First-principles data

With r2SCAN on HSE06 geometries, we obtain for fluorine at an interstitial site paired with a fluorine-for-oxygen substitution in m-O<sub>2</sub>Zr (charge +1, spin 1/2, on the O site with 3 Zr at a mean 2.09 Å, about C1 symmetry, nucleus: O with 3 Zr at 2.06 to 2.16 Å, 2.45 Å from the atom with the most spin) (remark: in a test radical the isotropic part was over 25% off the all-electron value) a ¹⁷O hyperfine coupling (A<sub>xx</sub> + A<sub>yy</sub> + A<sub>zz</sub>)/3 of -26.9 MHz and an anisotropic ¹⁷O hyperfine coupling constant b (A∥ = a + 2b) of -20.0 MHz. Calculations on a niobium-for-antimony substitution in stibnite (S<sub>3</sub>Sb<sub>2</sub>) (Wyckoff position 4c, coordinated by 5 S at an average distance of 2.70 Å) with DD-RSH-CAM yield a ZPL energy for hole capture by the +1 charge state of 0.96 eV, a Franck-Condon shift d<sub>FC</sub> for capture of a hole by a center of charge +1 of 0.36 eV, an avg. phonon energy (h⁺ capture at q = +1) of 29 meV, a lower-bound Huang-Rhys factor for capture of a hole by the defect with charge +1 of 12.4, a classical energy barrier for hole capture by multiphonon emission at charge +1 of 0.25 eV and an emission maximum assuming radiative hole capture by a center of charge +1 of 0.60 eV.